Calculated properties

r2SCAN meta-GGA predicts that an In atom (neighbours O at 2.02, 2.03, 2.08, 2.29 and 2.44 Å; nearest metal In at 3.17 Å; 4.91 Å from the defect) at an O vacancy (charge +1; the missing O was bonded to 2 In, 1 Ga and 1 Zn; nearest metals In at 1.9 Å, Zn at 2.3 Å, In at 2.8 Å, Ga at 3.3 Å and Ga at 3.4 Å) in InGaZnO₄ quenched into the amorphous state at 270 K ps⁻¹ (remark: not checked against measurements; a learned potential made the glass; it may ionize in a larger cell; this method's Ga and In couplings were 30 to 70% too small in two measured radicals; the isotropic part lacks core polarization; this form is never the stable one in HSE06) has an isotropic ¹¹⁵In hyperfine coupling of 150 MHz, a principal ¹¹⁵In hyperfine value (smallest in size) of 148 MHz, a principal ¹¹⁵In hyperfine value (middle in size) of 148 MHz and a principal ¹¹⁵In hyperfine value (largest in size) of 155 MHz.